Calculations on SrCa2P2 (space group P-3m1) with PET-OMAD-S+D3(BJ) (machine-learned potential) yield a lowest q = 0 optical phonon frequency ν_opt (minus sign if imaginary) of 125.0 1/cm, an average lattice thermal conductivity at 300 K of 4.463 W/m·K, a κL (⊥ c, 300 K) of 4.457 W/m·K, a c-axis phonon thermal conductivity κph at T = 300 K of 4.474 W/m·K and a κl,avg (300 K, no isotope scattering) of 4.483 W/m·K.